- ZrCp(NMe2)3 adsorbed on W(110), with half a layer of O in threefold hollows (2×1), coverage 0.88 per nm², intact: vdW-DF2 (remark: at best metastable, as a reacted form is lower in r2SCAN+rVV10) shortest bond from adsorbate Zr to surface O 2.29 Å
- Zr(NMe2)4 adsorbed on bare Cu2O(111), coverage 0.81 per nm², intact: r2SCAN+rVV10 shortest bond from adsorbate Zr to surface O 2.10 Å, shortest bond from adsorbate N to surface Cu 1.91 Å, maximum change in Zr–N bond length upon adsorption 0.353 Å, maximum change in C–N bond length upon adsorption 0.035 Å, maximum change in C–H bond length upon adsorption -0.011 Å